Computed values

Formula & Space group & Case & Theory & Remark & Result \\
\hline
Al$_{2}$GaIn$_{2}$Sb$_{5}$ & I$\bar{4}$m2 & - & HSEsol & - & theoretical band-gap energy 0.9 eV \\
Ta$_{2}$N & P$\bar{3}$1m & - & HSE & - & density of states within about 0.4 eV of the Fermi energy 0.275 states/eV per atom \\
ZrTiNbN3 & C2/c & (010) surface, 4.7 Å film & HSE12s & - & density of states within about 0.2 eV of the Fermi energy 0.495 states/eV per atom \\
Sc6As2Te3Se & C2/m & neutral Sc vacancy (next to 1 As, 2 Se and 3 Te), 36-atom cell & r²SCAN & - & density of states within about 0.4 eV of the Fermi energy 0.462 states/eV per atom \\
Co$_{3}$Fe$_{2}$Ge & P$\bar{3}$m1 & neutral Co-site vacancy (VCo) (next to 5 Fe and 3 Ge), supercell size: 36 atoms, reference: pure elements & r2SCAN+rVV10 & doubtful: it includes the strain energy of another functional's geometry & defect formation enthalpy ΔH$_{f}$ 1.2 eV \\
Pt$_{5}$Rh & P4/mmm & Pt-site Pd (PdPt) (site 3 of 3), 1-in-45 replacement & r²SCAN & - & density of states within about 0.4 eV of the Fermi energy 1.469 states/eV per atom \\
BiAgSb$_{2}$Te$_{4}$ & I4/mmm & - & HSE & doubtful: the cell and its end members may not have kept one structure & energy of mixing ΔE$_{mix}$ (reference states: AgSb$_{3}$Te$_{4}$ and AgBi$_{3}$Te$_{4}$, both in space group I4/mmm) -0.006 meV per atom \\
ZnCo$_{2}$Sc$_{2}$ & - & slab model of the (100) surface, around 10 Å in thickness, indices relative to the ordered structure's axes, outermost Co exchanged for Ni & HSE & - & density of states within about 0.2 eV of the Fermi energy 0.439 states/eV per atom \\